## amorphous ZrF4, reaction ZrH2* + F* + H2(g) → ZrH3* + HF(g) at a top Zr atom (originally bonded to 6 F), 1.39 nm^2 surface supercell
HSE06-D3(BJ)//r2SCAN+rVV10 results
remark: not checked against measurements; one site of one small amorphous model
reaction energy of the ligand's uptake: 1.64 eV

## surface-fluorinated monoclinic HfO2(-111) (F coverage: 18.3 atoms/nm²), reaction Hf* + F* + CH3COOH(g) → Hf(CH3COO)* + HF(g) at a top Hf atom (originally bonded to 6 F; already out on the surface, 6.3 Å from its lattice site), surface: rebuilt, cell area: 1.31 nm²
HSE06-D3(BJ)//r2SCAN+rVV10 results
remark: not checked against measurements; the surface has many rebuilt forms, and lower ones may exist; the surface is metastable, as it has a lower form
reaction energy of the ligand's uptake: -0.58 eV

## (01-12) face of α-AlF3 after addition of one AlF3 formula unit, reaction Al(dmae)2* + F* + Hdmae(g) → Al(dmae)3* + HF(g) (dmae = 2-dimethylaminoethoxide) at the added Al atom (originally bonded to 5 F), 1.92 nm^2 surface supercell
r2SCAN+rVV10 results
remark: not checked against measurements
reaction energy of the ligand's uptake: -0.25 eV

## ScF3(100) (6-fold coordinated site), reaction Sc(OCH3)* + F* + Si(CH3)3(OCH3)(g) → Sc(OCH3)2* + SiF(CH3)3(g) at a top Sc atom (originally bonded to 6 F), 1.62 nm^2 surface supercell
rev-vdW-DF2//r2SCAN+rVV10 results
remark: not checked against measurements
reaction energy of the ligand's uptake: -0.03 eV